{"formula": "IGZO", "sg": "#10", "case": "Si_Ga-V_In pair, cations ordered, In site, first shell of 6 O with mean distance 2.19 Å, m_tot = 2 μB at q = 0 and 1 μB at q = -1", "xc": "HISS", "remark": "one charge is never the lowest (negative U); the same atoms are lower as another defect", "ΔQ (0/-1) [amu^½ Å]": 3.08, "maximum atomic displacement between charge states 0 and -1 [angstrom]": 0.20}
{"formula": "hydroxylated wurtzite ZnO(0001), with 5.6 bridging OH per nm²", "case": "surface Zn atom (bonded to 3 O, and to Zn of the adsorbate; 1.4 Å below the adsorbate-free surface's top heavy atom) beside intact adsorbed ZnEt2, coverage 0.92 per nm²", "xc": "r2SCAN ΔSCF on r2SCAN+rVV10 geometries", "remark": "its lab check passed, but had no case like this; the slab has an unscreened polarization field; the slab's own field lowers the top's lines by roughly 0.2 eV against the substrate's; at best metastable, as a reacted form is lower; a bond of the surface opens", "zinc 2p3/2 core-electron binding energy shift (ΔCEBE) from the same level in the substrate [eV]": 0.56, "initial-state term of ΔE_B(Zn 2p3/2) relative to the substrate line [eV]": 0.68}
{"formula": "Rh(111) with a terrace Br density of 4.0 per nm²", "case": "etch step *RhBr2 + *Br → RhBr3(g) (the Rh is an adatom, and takes Br from the terrace), A = 0.99 nm² per surface cell", "xc": "RPBE//r2SCAN+rVV10", "remark": "not checked against measurements; its electronic state is in doubt; r2SCAN+rVV10's magnetism here may be an artefact", "reaction energy with the products still adsorbed [eV]": -0.02}
{"formula": "gas-phase ligand exchange between Ni(TMEDA)Cl2 and SiH(CH3)3 to give NiH(TMEDA)Cl and SiCl(CH3)3", "case": "tmeda: tetramethylethylenediamine", "xc": "transition-state theory with Eckart tunneling on r2SCAN-D4//ωB97X-D3(BJ)", "remark": "not checked against measurements", "log10 of the bimolecular rate constant in cm³/(molecule·s) at 100 °C (high-pressure limit)": -26.6, "log10 of the bimolecular rate constant in cm³/(molecule·s) at 200 °C (high-pressure limit)": -24.4, "log10 of the bimolecular rate constant in cm³/(molecule·s) at 300 °C (high-pressure limit)": -22.9, "log10 of the bimolecular rate constant in cm³/(molecule·s) at 400 °C (high-pressure limit)": -21.9}